Simulation summary

Formula	Functional	E$_a$ from the adsorbed reactant [eV]	Energy of the activated complex relative to the reactant in the gas phase [eV]
loss of one H atom from adsorbed CH$_2$CHCHCH$_2$ to the Mo(110) surface, leaving CH$_2$CHCCH$_2$* and H*	RPBE//rev-vdW-DF2	0.38	-1.11